Calculated properties

We ran r²SCAN+rVV10 on the band of the Hf-N stretch of N bonded to two C and Hf (mixed with the rock of CH3 bonded to N; symmetric N-C stretch of CH3 bonded to N; the higher in wavenumber of 2 such; one mode per cell) at the reacting site before the step O-Hf(C5H5)(NMe2)2* → O-HfH(C5H5)(NMe2)* + MeN=CH2 (earlier: HfCp(NMe2)3 binds at O-H and loses NMe2 as HNMe2) on OH-terminated α-cristobalite SiO2(101) with 4.9 single Si-OH groups per nm² (supercell cross-section 1.6 nm²) and found that its mean length of the stretching bonds is 2.011 Å, its Cartesian force constant between the bond's two atoms (along the bond) is 19.5 eV/Å² and its share of the named motion in the band is 42 %.